Simulation summary

Pb2CdBr6 (P-3) by r²SCAN+rVV10 -> formation energy from the elements -1.02 eV atom⁻¹
SnBeAg₂Se₄ (I-4) by HSE06 hybrid DFT -> calculated band gap 1.43 eV
GaSc₄Te (P4/nmm) by r²SCAN+rVV10 (remark: the magnetic order is undecided) -> largest atomic magnetic moment 0.15 μ_B, saturation magnetic polarisation Js 0.03 T, absolute spin polarisation at the Fermi level 18 %
chalcopyrite AlCuS₂ by the study of doping limits (r²SCAN, against HSE06's band edges) -> n-type pinning energy below the CBM 1.48 eV, p-type doping limit above the VBM -0.28 eV
Mo₃W₂ (I4/mmm) by r2SCAN meta-GGA -> net magnetic moment μ 0.00 Bohr magnetons per atom
pyroxene-type GaBiO₃(010) surface by r2SCAN meta-GGA (remark: may be polar) -> specific surface energy 1.99 J m-2
BeGeP2 (I-42d) by an optimally tuned hybrid (PBE-based, with a spin-orbit correction) -> calculated Eg,dir − Eg,fund (OT hybrid functional) 0.32 eV
Ti₆SiN₄ (Cmcm) by r2SCAN meta-GGA -> shear modulus 133 GPa, elastic modulus 332 GPa